With TPSS, we obtain for tetragonal lead aluminum titanium oxide PbAl₂TiO₆ (space group P4/mmm) (remark: doubtful) a mean electron effective mass of 1.13 electron masses.

Calculations on hexagonal K₅SCl₃ (space group P-62m) with revPBE yield a mean electron effective mass of 0.55 electron masses.

Calculations on rhombohedral Rb₂Li₂AsBr (space group R3m) with PBE yield a mean electron effective mass of 0.24 electron masses.

Calculations on trigonal intermetallic CaMg₂Bi₂ (space group P-3m1) with RPBE yield a mean electron effective mass of 0.03 electron masses.

Calculations on rhombohedral lithium tantalum vanadium oxide Li₂TaVO₆ (space group R3) (+3% [0001] uniaxial strain) with PBE (remark: doubtful) yield a mean electron effective mass of 3.40 electron masses.

With PBE+D3(BJ), we obtain for AsSbCl3I3 (space group P3) (remark: doubtful) a mean electron effective mass of 1.24 electron masses.

Calculations on Ge4InBi3Te10 (space group Pm) with LAK (remark: doubtful: the gap is so narrow that the bands may be inverted) yield a mean electron effective mass of 0.83 electron masses.

Calculations on monoclinic TiSiC₂ (space group Cm) (at p = 4 GPa) with PBE (remark: doubtful) yield a mean electron effective mass of 1.62 electron masses.

Calculations on Mg3CdF8 (space group Cmmm) (+3% uniaxial strain along [100]) with PBEsol yield a mean electron effective mass of 0.56 electron masses.

With PBEsol, we obtain for tetragonal titanium tungsten oxide TiWO₅ (space group I4mm) (remark: doubtful) a mean electron effective mass of 0.37 electron masses.

Calculations on monoclinic ordered GeSe₀.₇₅Te₀.₂₅ (space group Pm) with LDA (remark: doubtful) yield a mean electron effective mass of 0.28 electron masses.

Calculations on trigonal ordered MoSe₁.₅Te₀.₅ (space group P3m1) (-1% (0001) biaxial strain) with LDA yield a mean electron effective mass of 0.48 electron masses.